Calculations on PtCuAl5 (Cm) with SevenNet-l3i5 (machine-learned potential) yield a minimum optical phonon frequency ω_min at the Γ point (imaginary modes negative) of 67.28 cm^-1.
Calculations on SbBiSe2Te (R3m) with PBE+D3(BJ) yield an elastic stiffness coefficient c44 of 31.28 GPa and a ν (Hill average) of 0.240.
With GFN1-xTB (tight binding), we obtain for NbW2MoS8 (P3m1) an average DOS within approximately ±0.4 eV of the Fermi level of 0.252 states/eV per atom, a Voigt–Reuss–Hill shear modulus of 21.99 GPa, a Hill Young's modulus EH of 58.61 GPa, an elastic stiffness coefficient c11 of 167.0 GPa, an elastic stiffness coefficient c12 of 39.93 GPa and an elastic stiffness coefficient c13 of 13.97 GPa.
Calculations on InGaP2 (P-4m2) (lattice fixed to that of InAlP2) with GGA-PBEsol yield a directionally averaged hole effective mass (harmonic mean) of 0.166 m0.